Calculated properties

LaPt4Al2 (I4/mmm) by PBEsol → density of states N(E) averaged over approximately EF ± 0.2 eV 0.396 states/eV per atom
orthorhombic dinickel silicide, +2% axial strain along [010] at fixed cross-section by HSE06 → density of states N(E) averaged over approximately EF ± 0.4 eV 0.270 states/eV per atom
Hf₄O₄TeS₃ (No. 107), I4mm atomic arrangement with 43% mixed pairs by r2SCAN+D3(BJ) → calculated band gap Eg 1.67 eV
YSc₂GaN₄ (No. 47) by PBEsol (remark: doubtful) → electron effective mass 0.21 m0
Au3InBi (P3m1), +3% biaxial strain in the (0001) plane, other dimensions held by PET-OMat-S (machine-learned potential) → strain-induced change in total energy 16.98 meV atom⁻¹, average in-plane stress (tensile positive) 3.436 GPa
tungsten diboride (WB₂) (No. 166) by WC → density of states N(E) averaged over approximately EF ± 0.2 eV 0.134 states/eV per atom
MgB₂GeO₆ (No. 148), applied [11̄00]–[0001] shear of +3% by TPSS (remark: doubtful) → electron effective mass 1.08 m0
orthorhombic CHN by rVV10 (remark: doubtful: it relaxed to a cell whose proportions differ from the given one's by over 8%) → hole conductivity effective mass (directional harmonic mean) 2.790 m0
EuAu (No. 63) by PBEsol → volume 25.6 A^3/atom
MnGe₇SeTe₇ (No. 8) by PBEsol → calculated band gap Eg 0.22 eV
Hf₃NbC₂Si₂ (No. 164), P3̄m1 atomic arrangement with 17% mixed pairs by r²SCAN → 589 nm reflectivity 47.75 %, refractive index at 589 nm 3.394, optical extinction coefficient at a wavelength of 589 nm 2.583, refractive index at 193 nm 2.071, optical extinction coefficient at a wavelength of 193 nm 2.007
Mn₂Ir₃Ge (No. 194) by r²SCAN (remark: not the ground state) → C13 130.2 GPa, C33 343.7 GPa, C44 35.21 GPa, maximum atom-resolved spin moment 4.288 μ_B, ν_VRH 0.359, polycrystalline longitudinal sound velocity 4.599 km s⁻¹
CH₇P₇Se₄ (No. 7) by rVV10 → calculated lowest direct bandgap 0.880 eV
ordered Ga₀.₅Al₀.₅Te (No. 187) by r2SCAN+rVV10 → electron effective mass 0.40 m0
W2MoAl7Co (Cm) by PBEsol → ΘD (elastic) 448.1 K
Hf₅Si₃ (No. 193), lattice fixed to that of Ti₅Si₃ by mBEEF → 589 nm reflectivity 51.89 %, refractive index at 589 nm 3.970, optical extinction coefficient at a wavelength of 589 nm 2.882, refractive index at 193 nm 2.278, optical extinction coefficient at a wavelength of 193 nm 1.983